Calculated properties

| Formula | Space group | Case | Functional | Computed VBM–CBM gap [eV] |
|---|---|---|---|---|
| monoclinic CaMg5Al2 | C2/m, #12 | - | DFT-HSE06 | 0.0 |
| tetragonal In4GaNAs4(100) | I-4, #82 | 13.6 Å film | DFT-r2SCAN | 0.9 |
| rhombohedral NiAg2Cu4(11-20) | R3m, #160 | 5.3 Å film | DFT-HSE06 | 0.0 |
| tetragonal Ga5NP4 | I-4, #82 | - | PBE0 | 3.0 |
| cubic TiCu2Al | Fm-3m, #225 | - | DFT-HSE06 | 0.0 |
| cubic Al5Se8(001) | F-43m, #216 | 5.2 Å film | HISS | 0.0 |
| Zr4Pt4SnGeSi2 | Pm | - | DFT-PBEsol | 1.2 |
| orthorhombic CuGa2AsTe2 | F222, #22 | - | DFT-HSE06 | 0.9 |